First-principles data

r2SCAN meta-GGA predicts that Al diffusion via vacancies in NiSi2 (space group Fm-3m) (on Si's site, paired with a vacancy of Si) has a QTAIM charge of Al in the ground-state configuration of 2.20 e, a magnetic moment of Al in the lowest-energy state of 0 Bohr magnetons, a defect-induced volume change upon relaxation, lowest-energy state of -8.7 Å³, a closest Al-Ni contact in the lowest-energy structure of 2.39 Å and a closest Al-Si contact in the lowest-energy structure of 2.68 Å. r2SCAN on r2SCAN+rVV10 geometries gives an Al atom (in C4H10AlO; bonded to O and C, and to 2 O of the surface) of the adsorbed product of the step O-H* + AlMe2(OiPr) → O-AlMe(OiPr)* + CH4 on hydroxylated wurtzite ZnO(10-10), with 3.0 terminal OH, 3.0 bridging OH and 3.0 H2O per nm² of surface (coverage 0.75 per nm²) (remark: the product may have lower forms) a Bader atomic charge q(Al) in the electronic ground state of 2.42 e, a Bader atomic charge q(Al) in the core-hole final state, hole charge counted of 2.76 e and a core-hole-induced increase in the adsorbate's Bader electron count (overestimates CT) of 0.26. r2SCAN meta-GGA predicts that a Ti–Ga defect pair (TiAl–GaAl) in AlN (charge +1) has a Bader partial charge q on one aluminum atom lying 4.1 Å from the defect center of 2.41 e, a Bader partial charge q on one nitrogen atom lying 4.4 Å from the defect center of -2.41 e and a mean Bader charge per atom for 4 Al atoms lying 4.5 Å from the defect center of 2.42 e. r2SCAN meta-GGA predicts that interstitial Al in amorphous Si2N2O (charge +1, mean over cells) (remark: a learned potential made the glass) has a Bader charge of aluminum (Al) at the saddle point of the diffusion hop of 1.82 e, a total magnetic moment at the transition state of migration of 0.0 Bohr magnetons, a distance between Al and the closest neighboring atom in the activated state of migration of 1.89 Å and a distortion energy of the amorphous matrix at the saddle point for migration of 3.83 eV.